{"compound": "Ta3Mo5", "space_group": "Imm2", "system": "+1% biaxial strain in the (100) plane", "method": "EAM (force field)", "strain-induced change in total energy [meV atom⁻¹]": 3.741, "average of the two in-plane principal stresses (tension taken as positive) [GPa]": 3.633}
{"compound": "tetragonal In1 Ir4 Tl1 U4", "space_group": "P4/m", "system": "+2.25% biaxial strain in the (001) plane, other dimensions held", "method": "r²SCAN", "remark": "doubtful", "strain-induced change in total energy [meV atom⁻¹]": 18.32, "average of the two in-plane principal stresses (tension taken as positive) [GPa]": 5.803}
{"compound": "tetragonal Nb1 Ni1 Ru2", "space_group": "P4/mmm", "system": "-3.6% biaxial strain in the (100) plane", "method": "SevenNet-0 (machine-learned potential)", "strain-induced change in total energy [meV atom⁻¹]": 21.01, "average of the two in-plane principal stresses (tension taken as positive) [GPa]": -6.744}
{"compound": "orthorhombic Hg2 S4 Te1 Zn3", "space_group": "Imm2", "system": "-1.6% biaxial strain in the (001) plane", "method": "PET-MAD-S 1.6 (machine-learned potential)", "strain-induced change in total energy [meV atom⁻¹]": 2.289, "average of the two in-plane principal stresses (tension taken as positive) [GPa]": -0.991}
{"compound": "cubic bismuth monotelluride", "space_group": "Fm-3m", "system": "+1.5% biaxial strain in the (001) plane, other dimensions held", "method": "PET-OMat-S (machine-learned potential)", "strain-induced change in total energy [meV atom⁻¹]": 5.085, "average of the two in-plane principal stresses (tension taken as positive) [GPa]": 1.305}
{"compound": "cubic perovskite strontium metasilicate", "system": "-1.5% biaxial strain in the (001) plane", "method": "PET-OMAD-S (machine-learned potential)", "strain-induced change in total energy [meV atom⁻¹]": 5.002, "average of the two in-plane principal stresses (tension taken as positive) [GPa]": -5.568}
{"compound": "orthorhombic Bi1 F6 N1 S2", "space_group": "Cmmm", "system": "+1.5% shear strain between [100] and [010]", "method": "SevenNet-0+D3(BJ) (machine-learned potential)", "remark": "doubtful: it relaxed to a cell whose proportions differ from the given one's by over 8%", "strain-induced change in total energy [meV atom⁻¹]": -0.431, "shear stress component [GPa]": -0.128}
{"compound": "Cd2Zn4S2TeSe3", "space_group": "Cm", "system": "-1% uniaxial strain along [001]", "method": "PET-OMAD-S+D3(BJ) (machine-learned potential)", "strain-induced change in total energy [meV atom⁻¹]": 0.460, "σ (uniaxial, tension positive) [GPa]": -0.618}
{"compound": "Y6ScGaN8", "space_group": "P2/m", "system": "-3% biaxial strain in the (001) plane", "method": "MACE-MPA-0 (machine-learned potential)", "strain-induced change in total energy [meV atom⁻¹]": 29.74, "average of the two in-plane principal stresses (tension taken as positive) [GPa]": -12.15}
{"compound": "SnGe2SeTe2", "space_group": "Cm", "system": "+1.5% uniaxial strain along [010]", "method": "PBEsol", "strain-induced change in total energy [meV atom⁻¹]": 1.191, "σ (uniaxial, tension positive) [GPa]": 1.009}
{"compound": "Cs6TeSO8F2", "space_group": "F-43m", "system": "+3% biaxial strain in the (111) plane", "method": "PBEsol", "strain-induced change in total energy [meV atom⁻¹]": 4.384, "average of the two in-plane principal stresses (tension taken as positive) [GPa]": 1.125}
{"compound": "trigonal Ni5 Rh4 Ru1", "space_group": "P3m1", "system": "+2.25% biaxial strain in the (0001) plane", "method": "PET-OMat-S (machine-learned potential)", "strain-induced change in total energy [meV atom⁻¹]": 14.92, "average of the two in-plane principal stresses (tension taken as positive) [GPa]": 7.925}
{"compound": "stannite copper manganese tin sulfide", "space_group": "I-42m", "system": "+0.5% uniaxial strain along [001]", "method": "MACE-MPA-0 (machine-learned potential)", "strain-induced change in total energy [meV atom⁻¹]": 0.058, "σ (uniaxial, tension positive) [GPa]": 0.178}
{"compound": "cubic Pu1 Tl3", "space_group": "Pm-3m", "system": "+1.5% biaxial strain in the (111) plane", "method": "CHGNet 0.3.0 (machine-learned potential)", "strain-induced change in total energy [meV atom⁻¹]": 0.638, "average of the two in-plane principal stresses (tension taken as positive) [GPa]": 0.220}
{"compound": "cubic vanadium metal", "space_group": "Im-3m", "system": "+1% biaxial strain in the (111) plane", "method": "MACE-MPA-0 (machine-learned potential)", "strain-induced change in total energy [meV atom⁻¹]": 0.241, "average of the two in-plane principal stresses (tension taken as positive) [GPa]": 0.263}
{"compound": "orthorhombic hafnium orthosilicate", "space_group": "Cmmm", "system": "-1.2% biaxial strain in the (010) plane", "method": "MACE-MPA-0 (machine-learned potential)", "strain-induced change in total energy [meV atom⁻¹]": 6.621, "average of the two in-plane principal stresses (tension taken as positive) [GPa]": -8.943}
{"compound": "tetragonal O5 Pr2 S2 Zr2", "space_group": "I4/mmm", "system": "+3% biaxial strain in the (001) plane, other dimensions held", "method": "PET-OMat-S (machine-learned potential)", "strain-induced change in total energy [meV atom⁻¹]": 26.43, "average of the two in-plane principal stresses (tension taken as positive) [GPa]": 7.382}
{"compound": "monoclinic Pt1 S8 Ti1 Zr2", "space_group": "P2/m", "system": "+3.6% uniaxial strain along [010]", "method": "SevenNet-l3i5+D3(BJ) (machine-learned potential)", "strain-induced change in total energy [meV atom⁻¹]": 9.044, "σ (uniaxial, tension positive) [GPa]": 4.086}
{"compound": "rhombohedral Hg7 Se5 Te2", "space_group": "R3m", "system": "+1.5% biaxial strain in the (0001) plane, other dimensions held", "method": "r²SCAN", "strain-induced change in total energy [meV atom⁻¹]": 4.356, "average of the two in-plane principal stresses (tension taken as positive) [GPa]": 1.474}
{"compound": "tetragonal Hf1 Mg1 Pt1 Zn1", "space_group": "P42/mmc", "system": "+3.6% biaxial strain in the (001) plane", "method": "mBEEF", "remark": "doubtful", "strain-induced change in total energy [meV atom⁻¹]": 7.050}
{"compound": "cubic Ge2 O6 Pb1 Sr1", "space_group": "Fm-3m", "system": "-0.75% uniaxial strain along [111]", "method": "rVV10", "strain-induced change in total energy [meV atom⁻¹]": 0.692, "σ (uniaxial, tension positive) [GPa]": -2.326}
{"compound": "orthorhombic magnesium aluminum oxide", "space_group": "Cmcm", "system": "+2.4% biaxial strain in the (001) plane", "method": "rigid-ion Morse (force field)", "strain-induced change in total energy [meV atom⁻¹]": 13.31, "average of the two in-plane principal stresses (tension taken as positive) [GPa]": 10.03}
{"compound": "MgMnCu4Zn2", "space_group": "P4/mmm", "system": "-1.5% biaxial strain in the (100) plane", "method": "PET-OMat-S (machine-learned potential)", "strain-induced change in total energy [meV atom⁻¹]": 4.059, "average of the two in-plane principal stresses (tension taken as positive) [GPa]": -3.342}
{"compound": "orthorhombic Hg4 Se4 Te1 Zn1", "space_group": "Imm2", "system": "-1% biaxial strain in the (001) plane", "method": "SevenNet-l3i5 (machine-learned potential)", "strain-induced change in total energy [meV atom⁻¹]": 0.727, "average of the two in-plane principal stresses (tension taken as positive) [GPa]": -0.382}